Computed values

W₂VNb [#216], lead substitutional on vanadium, site fraction 1/8 by r2SCAN → density of states within about 0.4 eV of the Fermi energy 0.757 states/eV per atom
CdZnLi₂Rb₂Se₄ [#21] by vdW-DF-C09 → atomic volume 25 Å^3/atom
Zn₂Mg₄S₄TeSe [#8] by PET-MAD-S 1.6+D3(BJ) (machine-learned potential) → atomic volume 23 Å^3/atom
Sc2CrH6 [Fm-3m], (111) surface, 15.0 Å film by HLE16 → VBM depth below vacuum 3.8 eV